Compound  Case  Functional  Remark  Shortest bond length Ta-N [Å]  Longest bond length Ta-N [Å]  Bond length Ta-O (to the surface) [Å]  Height above the adsorbate-free surface's top heavy atom [Å]
α-cristobalite SiO<sub>2</sub> (101) with silanol number α<sub>OH</sub> = 4.9 nm⁻² (single silanols)  Ta atom (in C8H23N4Ta; bonded to 4 N, and to O of the surface) of the adsorbed product of the step O-Ta(NMe2)4* + H → O-Ta(NMe2)3(NMeCH2)* + H2 (earlier: Ta(NMe2)5 binds at O-H and loses NMe2 as HNMe2), surface coverage 0.61 nm⁻²  r²SCAN+rVV10  the product may have lower forms  1.95  2.12  2.00  2.0